{"compound": "TiPS4", "system": "2D sheet, same cell size and shape as CrPS4", "method": "DFT-LDA", "density of electronic states g(E) within roughly 0.2 eV on either side of the Fermi level [states/eV per atom]": 0.404, "near-EF spin polarization [%]": -0.21, "highest spin magnetic moment among all atomic sites [μB]": 0.418}
{"compound": "Zn2SeTe", "space_group": "P-4m2", "method": "GGA-PBE", "a-axis length [Å]": 4.222, "lattice constant c [Å]": 5.948, "theoretical density [g/cm3]": 5.284, "mean nearest-neighbour distance [Å]": 2.553}
{"compound": "P", "system": "2D sheet, strained -0.8% along both in-plane axes", "method": "GGA-PBE", "remark": "without LO-TO splitting", "maximum zone-center phonon frequency (no LO-TO splitting) [cm⁻¹]": 466}
{"compound": "Ga3AlP3Sb", "space_group": "P3m1", "method": "GFN1-xTB (tight binding)", "lowest zone-center optical phonon frequency (negative if imaginary) [cm⁻¹]": 30.68}